Calculated properties

With PBEsol, we obtain for the band of the torsion of OH bonded to Si (one mode per cell) at the reacting site before the step Si-O-H* + HfCl4 → Si-O-HfCl3* + HCl (earlier: SiCl4 binds at O-H and loses Cl as HCl, then H2O replaces the grafted group's Cl with OH, releasing HCl (three times)) on α-cristobalite SiO2(101) slab bearing 4.9 single silanols (≡Si-OH) per square nanometer of surface (computational cell 1.6 nm² in area) (remark: not checked against measurements; less sure, as it couples to atoms that were held; rough, from few k-points) a sum of the two in-plane components of the infrared intensity per cell of 71 km/mol.